DFT results

MACE-MPA-0 (machine-learned potential) gives ordered Ga₀.₇₅Al₀.₂₅As₀.₁₂₅Sb₀.₈₇₅ (Cm) a formation enthalpy of -0.19 eV atom⁻¹.